At the PBEsol on HSE06 geometries level, the (Hf(La) + V(La)) complex in hexagonal La₂O₃ (P-3m1) (spin-1/2 center with charge +1 and roughly C1 symmetry) (remark: a lower, rearranged state exists) shows a N↑ − N↓ summed over all Hf atoms of 0.00 electrons, a N↑ − N↓ summed over all La atoms of 0.01 electrons and a N↑ − N↓ summed over all O atoms of 0.99 electrons.
According to DD-PBE0 on HSE06 geometries, the (Nb(Hf) + Sc(Hf)) complex in monoclinic HfO₂ (spin-1/2 center with charge +1 and roughly C1 symmetry) has a N↑ − N↓ summed over all Hf atoms of -0.03 electrons, a N↑ − N↓ summed over all Nb atoms of 0.00 electrons, a N↑ − N↓ summed over all O atoms of 1.04 electrons and a N↑ − N↓ summed over all Sc atoms of -0.01 electrons.
At the r2SCAN on HSE06 geometries level, the (Hf(Si) + S(O)) complex in alpha-quartz SiO₂ (P3₂21) (spin-1/2 center with charge +3 and roughly C1 symmetry) shows a N↑ − N↓ summed over all Hf atoms of 0.00 electrons, a N↑ − N↓ summed over all O atoms of 0.29 electrons, a N↑ − N↓ summed over all S atoms of 0.70 electrons and a N↑ − N↓ summed over all Si atoms of 0.00 electrons.
According to r2SCAN on HSE06 geometries, the (N(O) + P(Si)) complex in zircon-type HfSiO₄ (q = +1, S = 1/2, approximate Cs symmetry) has a N↑ − N↓ summed over all Hf atoms of -0.02 electrons, a N↑ − N↓ summed over all N atoms of 0.81 electrons, a N↑ − N↓ summed over all O atoms of 0.20 electrons, a N↑ − N↓ summed over all P atoms of 0.01 electrons and a N↑ − N↓ summed over all Si atoms of 0.00 electrons.